Calculated properties

α-quartz SiO2 [P3221], complex of S at the O position and a native O interstitial, charge 0, C1 symmetry
functional: PBEsol at r²SCAN's lattice
bond length r(O–Si) in the defect centre: 1.640 Å